When Ti5W4Ir (space group P4/mmm) is calculated with DFT-HSE06, the softest optical mode frequency at q = 0 (negative if unstable) is 42.66 cm^-1.
We ran PET-OMat-S (machine-learned potential) on AuNi2IO6 (space group R3) and found that its softest optical mode frequency at q = 0 (negative if unstable) is 49.75 cm^-1.
When TiNb2AlC2 (space group P63/mmc) is calculated with PET-OMAD-S (machine-learned potential), the softest optical mode frequency at q = 0 (negative if unstable) is 68.23 cm^-1.
We ran PET-MAD-S 1.6 (machine-learned potential) on Ta2Au3 (space group I4/mmm) and found that its softest optical mode frequency at q = 0 (negative if unstable) is 54.45 cm^-1.